Computed values

r²SCAN shifted to the HSE06 gap predicts that Ba3WO5Cl2 in Cmcm has a n∞ of 1.84, an optical dielectric constant of 3.40, a RI at 589 nm of 1.87, a long-wavelength refractive-index anisotropy of 0.038, a double refraction for 589 nm light of 0.044 and a V-number of 40.
r²SCAN+U predicts that BiU₃O₄ in No. 123 has an absolute local spin moment on Bi including SOC of 0.14 Bohr magnetons and a net spin moment μS from a spin-orbit calculation of 7.04 μB per formula unit.
DFT (r2SCAN) gives KV5S8 in Cm an electron effective mass m* of 2.10 mₑ.
DFT (r2SCAN) predicts that TaNb₁₄Fe in No. 123 has a single-crystal elastic constant C11 of 252 GPa, a single-crystal elastic constant C12 of 133 GPa, a single-crystal elastic constant C13 of 133 GPa, a single-crystal elastic constant C33 of 252 GPa, a single-crystal elastic constant C44 of 19.5 GPa and a single-crystal elastic constant C66 of 18.3 GPa.